Simulation summary

crystalline Re on top of ZrO<sub>2</sub>, with 7 interfacial O atoms per nm²
functional: DFT-r2SCAN
remark: a learned potential made the glass; this method failed its lab check
effective work function: 4.585 eV

largely disordered LaW on top of HfSiO<sub>4</sub>
functional: DFT-r2SCAN
remark: a learned potential made the glass; this method failed its lab check
effective work function: 3.525 eV

crystalline Ti<sub>3</sub>TaN<sub>4</sub> on top of HfSiO<sub>4</sub>
functional: DFT-r2SCAN
remark: a learned potential made the glass; this method failed its lab check
effective work function: 3.914 eV

crystalline Hf<sub>3</sub>Mo on top of ZrO<sub>2</sub>, with 7 interfacial O atoms per nm²
functional: DFT-r2SCAN
remark: a learned potential made the glass; this method failed its lab check
effective work function: 3.523 eV